Task: estimate the PBEsol on r2SCAN+rVV10 geometries result for an unsupported ultrathin film of alpha-phase Al2O3 (corundum, R-3c) consisting of 7 cation layers parallel to (0001) (hkl referred to a 4.8×4.8×13.0 Å cell, p(2×2) surface cell, clean surfaces, 2 Mg substituting Al and 1 O vacancy per 78 Å², dopants in the topmost cation layer) (remark: the same calculation in r2SCAN+rVV10 missed its lab check).
Answer: segregation energy relative to the film midplane, with E_seg < 0 meaning segregation is favourable -0.524 eV per Mg